N DB with two Al back bonds and one Ga back bond near the Si3N4/Al0.25Ga0.75N interfaces on the polar faces, 1.0 Å from the Si3N4/N-face Al0.25Ga0.75N(000-1) interface (interface 2), on the Al0.25Ga0.75N side by HISS (remark: one site in one model; the same calculation in HSE06 failed its lab check on Si and SiC) → thermodynamic charge transition level ε(0/-1) referenced to the Al0.25Ga0.75N valence band maximum 1.90 eV
adsorbed SiH3 on clean anatase-TiO2(101), molecular adsorption, coverage 0.86 nm⁻² by r2SCAN+rVV10 (remark: a self-trapped state could be lower; the gap nearly closes, so it's sensitive to the cell and method) → shortest Si-O bond length between adsorbate and surface 1.66 Å, largest change in Si–H bond distance upon adsorption 0.003 Å
O interstitial at the asymmetric 64° (8 -9 1 12)/(3 2 -5 -18) grain boundary in hcp Ru, ML-potential energy ranking 82 of 159 (1 = lowest energy), solute loading 0.8 atoms per nm² by RPBE (remark: not checked against measurements) → segregation energy vs. lowest-energy bulk site in Ru (E_seg < 0: bound) -1.00 eV
wurtzite Al0.75Sc0.25N containing 8.33 at.% gallium relative to total cations, fully relaxed Al32Sc12Ga4N48 supercell, one special quasi-random structure by PBEsol → longitudinal sound velocity v33^D 8.76 km/s
an isolated pair of neutral V and Nb atoms, lowest electronic state found, head-on collision, by centre-of-mass energy by scalar-relativistic ωB97M-V (remark: not checked against measurements) → internuclear separation at closest approach for E = 1000 eV 0.581 Å, internuclear separation at closest approach for E = 3000 eV 0.4004 Å
gas-phase oxidative addition of HCl to Ru(CO)3 to form RuHCl(CO)3 by collision theory for hard spheres 5 Å across (remark: not checked against measurements; no saddle was found, and the real rate may be far lower; may be far slower at low pressure) → upper bound on log10 k_HPL at 100 °C (k in cm³/molecule/s) -9.4, upper bound on log10 k_HPL at 200 °C (k in cm³/molecule/s) -9.3, upper bound on log10 k_HPL at 300 °C (k in cm³/molecule/s) -9.3, upper bound on log10 k_HPL at 400 °C (k in cm³/molecule/s) -9.3
amorphous multicomponent oxide with In, Ga and Zn cations in a mole ratio of 10:1:1, In atom (neighbours O at 2.12, 2.18, 2.19, 2.19 and 2.44 Å; H at 1.78 Å; nearest metal Ga at 3.19 Å; 1.78 Å from the defect) at interstitial H (charge -1; as H on metal; nearest metals In at 1.8 Å, In at 2.0 Å, Ga at 3.2 Å, In at 3.3 Å and Zn at 3.5 Å) by r2SCAN ΔSCF (remark: not checked against measurements; a learned potential made the glass; usually not the lowest form at this charge; without the cell's charged background, about 0.2 eV higher per unit of positive charge) → core-electron binding energy shift ΔCEBE of In 3d from the In mean in the defect-free film -0.28 eV
adsorbed BF3 on TMS-capped α-cristobalite SiO2(101), 2.4 O-TMS/nm² and 2.4 OH/nm², molecular adsorption, coverage 0.61 nm⁻² by rev-vdW-DF2//r2SCAN+rVV10 (remark: not checked against measurements; distant slab atoms move, so it may depend on the cell's size; one of several forms of this termination) → adsorbate binding energy Eb (more negative = stronger binding) -0.46 eV
layer of adsorbed NH2 on Si-terminated hexagonal MoSi2(10-11), 1.07 nm² surface supercell by r2SCAN+rVV10//rev-vdW-DF2 (remark: not checked against measurements; the surface itself rearranges; may be far too high, as forms that rebuild the surface were set aside) → average formation energy per adsorbate at a coverage of 16.9 nm⁻², relative to gas-phase NH3 and H2 -0.20 eV
hydroxylated monoclinic HfO2(-111), with 2.3 terminal OH and 2.3 bridging OH per nm², C atom (in C2H7N, which has no bond to the surface; bonded to 3 H and N; one of 2 alike) of reacted Hf(NMe2)4 (split into C6H18HfN3 (on Hf and O) and C2H7N (with H from the slab, with no bond to the surface)), coverage 0.76 per nm² by r2SCAN+rVV10 (remark: other products may be lower) → shortest C–H bond length 1.09 Å, max. C-H bond distance 1.10 Å, length of the C–N bond 1.45 Å, Δz above the uppermost heavy atom of the adsorbate-free surface 2.0 Å
SO⁺ + OH⁻ channel in the electron-impact ion-pair dissociation of gas-phase SO(OH) by PBE0-D3(BJ)//ωB97X-D3(BJ) (remark: not checked against measurements) → thermodynamic threshold energy at 0 K 11.81 eV
gas-phase dissociative electron attachment e⁻ + AlHMe2 → AlMe2⁻ + H by CCSD(T)//ωB97X-D3(BJ) (remark: not checked against measurements) → thermodynamic threshold energy at 0 K 2.65 eV